monoclinic HfO2(001) hydroxylated to 7.6 bridged OH groups/nm², P atom (bonded to 3 H, and to Hf of the surface) of intact adsorbed PH3, coverage 0.95 × 10¹⁴ cm⁻² / r²SCAN on r²SCAN+rVV10 geometries / Bader charge of P (ground state) 1.46 e / Bader charge of P (with the core hole, counting its charge) 0.32 e / adsorbate's gain of Bader electrons with the core hole (which overstates the charge transfer) 0.18